| Compound | Symmetry | Case | lab value | Method | Remark | Bulk resistivity at room temperature [uOhm cm] |
|---|---|---|---|---|---|---|
| TaNb5N6 | P-62m | - | - | r2SCAN | - | 22 |
| Mo2Zn | P-3m1, trigonal | on the lattice of Mo2Al | - | r2SCAN | - | 11 |
| Ta3Mo3Sb2 | R32, rhombohedral | - | - | PBEsol | - | 28 |
| Ta3In | P4/mmm, tetragonal | - | - | r2SCAN | - | 28 |
| La2Si3 | Imm2, orthorhombic | - | - | PBEsol | doubtful | 75 |
| LaAg4Ga2 | I4/mmm | - | - | r2SCAN | - | 37 |
| TaCu | Cmcm, orthorhombic | - | - | r2SCAN | - | 39 |
| AuCuZn4 | C2/m, monoclinic | - | - | PBEsol | - | 6 |
| palladium | - | -1.6% biaxial strain in the (110) plane | unstrained Pd (Fm-3m): resistivity 10.8 μΩ cm (bulk value) | PBEsol | - | 7 |
| Hf4AsSnN2 | P-6m2 | on the lattice of Hf4AuSnN2 | - | PBEsol | - | 27 |
| ScZr2AgCu2Al3 | Amm2, orthorhombic | - | - | r2SCAN | - | 62 |
| Ca2Ir3Si | R-3m, rhombohedral | - | - | PBEsol | - | 70 |